DFT results

Within DFT (PBEsol), Cu2SrGe2 (I4/mmm) is found to have a product of resistivity and electron mean free path along the c direction of 9.923 10⁻¹⁶ Ω m².